When an O atom (bonded to 1 In and 3 Zn; 3.68 Å from the defect) at interstitial H (charge +1; as a hydroxyl; nearest metals Zn at 2.4 Å, Zn at 2.6 Å, Zn at 2.6 Å, In at 2.7 Å and Zn at 2.8 Å) in a-In-Zn-O (cation ratio In:Zn = 1:2) is calculated with HSE06 on r2SCAN geometries (remark: such values missed their lab check; a learned potential made the glass), the electric quadrupole coupling constant C_Q of the O-17 nucleus is 2.19 MHz.
We ran r2SCAN with semicore states on an O atom (bonded to 1 In, 1 Ga and 1 Zn at 1.82 to 2.16 Å) in amorphous oxide with a metal composition of In:Ga:Zn = 2:2:1 (non-defective cell, melt-quench realization 1) (remark: such values missed their lab check; a learned potential made the glass) and found that its electric quadrupole coupling constant C_Q of the O-17 nucleus is 4.37 MHz.
When an O atom (bonded to 2 Ga and 1 Zn; 2.64 Å from the defect) at an O vacancy holding two H (charge +2; as one H on metal and a hydroxyl; the missing O was bonded to 1 In, 1 Ga and 1 Zn; nearest metals Zn at 1.9 Å, In at 2.1 Å, Ga at 2.7 Å, Zn at 3.4 Å and Zn at 3.4 Å) in low-density amorphous InGaZnO4 (5.53 g/cm³) is calculated with LAK on r2SCAN geometries (remark: such values missed their lab check; a learned potential made the glass), the electric quadrupole coupling constant C_Q of the O-17 nucleus is 5.54 MHz.
When an O atom (bonded to 1 In, 1 Ga and 1 Zn; 3.05 Å from the defect) at interstitial H (charge -1; as H on metal; nearest metals Zn at 1.5 Å, Ga at 2.1 Å, In at 2.6 Å, In at 3.2 Å and Ga at 3.5 Å) in amorphous oxide with a metal composition of In:Ga:Zn = 2:1:1 is calculated with r2SCAN meta-GGA (remark: such values missed their lab check; a learned potential made the glass; usually not the lowest form at this charge), the electric quadrupole coupling constant C_Q of the O-17 nucleus is 3.91 MHz and the quadrupolar asymmetry is 0.77.
We ran HSE06 on r2SCAN geometries on an O atom (bonded to 4 Zn; 3.43 Å from the defect) at an O vacancy (charge 0; the missing O was bonded to 2 In and 2 Zn; nearest metals Zn at 1.7 Å, In at 2.0 Å, Zn at 2.3 Å, In at 2.5 Å and In at 3.2 Å) in amorphous oxide with a metal composition of In:Ga:Zn = 3:1:2 (remark: such values missed their lab check; a learned potential made the glass; it may ionize in a larger cell) and found that its electric quadrupole coupling constant C_Q of the O-17 nucleus is -2.54 MHz.
We ran r2SCAN meta-GGA on an O atom (bonded to 3 In; 3.45 Å from the defect) at an O vacancy (charge +2; the missing O was bonded to 4 In; nearest metals In at 2.5 Å, In at 2.6 Å, In at 2.6 Å, In at 2.8 Å and In at 3.3 Å) in non-crystalline In2O3 (remark: such values missed their lab check; a learned potential made the glass) and found that its electric quadrupole coupling constant C_Q of the O-17 nucleus is 3.42 MHz and its quadrupolar asymmetry is 0.70.
We ran r2SCAN meta-GGA on an O atom (bonded to 1 In, 1 Ga and 1 Zn; 3.58 Å from the defect) at interstitial H (charge +1; as a hydroxyl; nearest metals Zn at 2.4 Å, Zn at 2.5 Å, In at 2.6 Å, Zn at 2.7 Å and Zn at 3.0 Å) in amorphous In-Ga-Zn oxide (In:Ga:Zn = 1:3:2) (remark: such values missed their lab check; a learned potential made the glass) and found that its electric quadrupole coupling constant C_Q of the O-17 nucleus is 4.14 MHz and its quadrupolar asymmetry is 0.26.
We ran HSE06 on r2SCAN geometries on an O atom (bonded to 2 In and 1 Ga; 3.82 Å from the defect) at an O vacancy holding one H (charge +1; as H on metal; the missing O was bonded to 1 In and 2 Ga; nearest metals Ga at 2.1 Å, In at 2.3 Å, Ga at 2.7 Å, Ga at 3.3 Å and In at 3.5 Å) in a-In-Ga-O (cation ratio In:Ga = 3:1) (remark: such values missed their lab check; a learned potential made the glass) and found that its electric quadrupole coupling constant C_Q of the O-17 nucleus is 6.01 MHz.